DFT (LDA) run on trigonal Pt3S2Se2Te2 (P3m1, trigonal), N dopant on a S site (N_S) (site 2 of 2), 1 in 8 finished: DOS near EF (about ±0.4 eV) = 0.312 states/eV per atom
LAK run on cubic ordered Hf0.5Zr0.5Al2 (F-43m, cubic) finished: DOS near EF (about ±0.4 eV) = 0.314 states/eV per atom